DFT results

r2SCAN gives the recoil ejection of NH3 from the surface of amorphous Si3N4 bearing NH2 and NH, reconstructed and then loaded with 3.4 HCl per square nanometre (center-of-mass impulse on NH3 along the outward normal, with its N atom 2.00 Å below the highest atom and 1 N-Si bond to the substrate, cell area 1.16 nm², T = 0 K) (remark: a learned potential made the glass) a length of its N-Si bond to the surface (before the kick) of 1.81 Å, a mean N-H bond length within the group (before the kick) of 1.05 Å, a total Bader charge of the group (before the kick) of -0.06 e, a Bader charge of the kicked N (before the kick) of -1.62 e and a mean Bader charge of the Si bonded to it (before the kick) of 3.05 e.